{"formula": "reaction Ru(C6H6)(tmm)(g) + 8 N2O(g) → Ru(s) + C6H6(g) + 4 CO2(g) + 3 H2(g) + 8 N2(g)", "case": "tmm: trimethylenemethane", "xc": "r2SCAN+rVV10//rev-vdW-DF2", "remark": "this method missed its lab check, putting depositions too far uphill", "electronic reaction energy ΔEr [eV]": -20.24, "thermodynamic driving force as ΔG of reaction at 200 °C, each gas at 1 bar [eV]": -25.74, "thermodynamic driving force as ΔG of reaction at 300 °C, each gas at 1 bar [eV]": -26.70, "thermodynamic driving force as ΔG of reaction at 400 °C, each gas at 1 bar [eV]": -27.69}
{"formula": "reaction MoO2Br2(g) + 3/2 Si2H6(g) → Mo(s) + SiBr2(g) + 2 SiO(g) + 9/2 H2(g)", "xc": "optB88-vdW//rev-vdW-DF2", "remark": "this method missed its lab check, putting depositions too far uphill", "electronic reaction energy ΔEr [eV]": 2.96, "thermodynamic driving force as ΔG of reaction at 200 °C, each gas at 1 bar [eV]": -0.24, "thermodynamic driving force as ΔG of reaction at 300 °C, each gas at 1 bar [eV]": -0.85, "thermodynamic driving force as ΔG of reaction at 400 °C, each gas at 1 bar [eV]": -1.46}